{"compound": "CuAs2O6", "space_group": "C2/m", "method": "r²SCAN", "C46 [GPa]": -9.7}
{"compound": "NbFe₄Pd", "space_group": "F-43m, no. 216", "method": "r²SCAN", "ΔHf [eV/atom]": -0.07}
{"compound": "Fe₂C (diiron carbide)", "space_group": "P-31m, no. 162", "method": "r²SCAN", "Drude plasma frequency [eV]": 3.48, "Fermi velocity vF (rms) [×10⁵ m/s]": 2.83, "ρ·λ [×10⁻¹⁶ Ω m²]": 12.5, "lowest plasma frequency ωp [eV]": 3.31, "maximum plasma energy ħω_p [eV]": 3.81, "resistivity scaling figure of merit ρλ for the best axis [×10⁻¹⁶ Ω m²]": 10.5}
{"compound": "LiNb₂O₄", "space_group": "Pnnm, no. 58", "method": "r²SCAN", "net magnetic moment μ [μ_B/atom]": 0.03}
{"compound": "KPu2Cl7", "space_group": "Cmmm", "method": "r2SCAN+U", "cell volume per atom [Å3/atom]": 32.9}
{"compound": "Nb₂Fe₃Ir", "space_group": "R-3m, no. 166", "method": "r²SCAN", "dNN(Fe–Fe) [angstrom]": 2.44, "dNN(Fe–Ir) [angstrom]": 2.52, "dNN(Nb–Ir) [angstrom]": 2.86}
{"compound": "Mg2NCl", "space_group": "R-3m", "method": "r²SCAN", "energy offset between the first and second valence bands [eV]": 0.00}
{"compound": "LaIr₅P₂", "space_group": "Immm, no. 71", "method": "r²SCAN", "average Bader volume of La [Å^3]": 18.4, "average Bader volume of Ir [Å^3]": 17.1, "average Bader volume of P [Å^3]": 11.8}
{"compound": "ScHfZr₄Ge₄", "space_group": "P4/m, no. 83", "method": "r²SCAN", "EFG Vzz (Sc) [×10²¹ V/m²]": 0.26, "asymmetry parameter η of the Sc EFG tensor": 0.00, "Sc quadrupolar coupling constant CQ (absolute value) [MHz]": 1.37, "position of the highest-frequency peak in the scandium NQR spectrum [MHz]": 0.293, "EFG Vzz (Hf) [×10²¹ V/m²]": -0.32, "asymmetry parameter η of the Hf EFG tensor": 0.00}
{"compound": "K₂PuI₄Br₂", "space_group": "C2/m, no. 12", "method": "r2SCAN+rVV10", "net magnetic moment μ [μ_B/atom]": 0.00}
{"compound": "Sr2NF", "space_group": "R-3m", "method": "HSE", "calculated Eg^dir [eV]": 2.70, "calculated SOC-corrected band gap [eV]": 2.59}
{"compound": "C₁₇H₁₃NO", "space_group": "P-1, no. 2", "method": "r2SCAN+rVV10", "EFG Vzz (O) [×10²¹ V/m²]": -12.5, "asymmetry parameter η of the O EFG tensor": 0.80, "O quadrupolar coupling constant CQ (absolute value) [MHz]": 7.75, "position of the highest-frequency peak in the oxygen NQR spectrum [MHz]": 2.12, "EFG Vzz (N) [×10²¹ V/m²]": -3.88, "asymmetry parameter η of the N EFG tensor": 0.83}